Calculations on a neutral Au vacancy in MoSi2-type AlAu2 in I4/mmm (27-atom cell) with DFT (PBE) yield a density of states within about 0.4 eV of the Fermi level of 0.288 states/eV per atom.

Calculations on Al4HfZrC5 in R3m with revPBE yield a density of states within about 0.4 eV of the Fermi level of 0.151 states/eV per atom.

With PBE+D3(BJ), we obtain for hexagonal vanadium tungsten sulfide (VWS₄) in P-6m2 a density of states within about 0.4 eV of the Fermi level of 0.295 states/eV per atom, a spin polarisation near the Fermi level of -19.37 % and a largest spin moment on one atom of 0.694 μB.

With DFT (PBE), we obtain for substitutional manganese in bcc iron (doped with 12.5% manganese) a density of states within about 0.4 eV of the Fermi level of 1.079 states/eV per atom, a spin polarisation near the Fermi level of 42.89 %, a net spin moment of the cell of 16.38 μB and a largest spin moment on one atom of 2.244 μB.

With LDA (VWN), we obtain for cubic vanadium in Im-3m a density of states within about 0.4 eV of the Fermi level of 1.627 states/eV per atom, a Drude plasma energy (mean over directions) of 8.169 eV and a resistivity times mean free path, ρλ (mean over directions) of 3.454 10⁻¹⁶ Ω m². Measurements on it find a plasma energy of 5.2 eV.

Calculations on triclinic Si₄CGe₃ in P1 with DFT-LDA yield a density of states within about 0.4 eV of the Fermi level of 0.105 states/eV per atom.

Calculations on a germanium-on-gallium substitution in rhombohedral GaInAsSb in R3m (substitution level 1/7) with WC yield a density of states within about 0.4 eV of the Fermi level of 0.155 states/eV per atom.

Calculations on a bismuth-on-niobium substitution in Z phase (CrNbN) (doped with 25% bismuth) with DFT (PBEsol) yield a density of states within about 0.4 eV of the Fermi level of 0.523 states/eV per atom.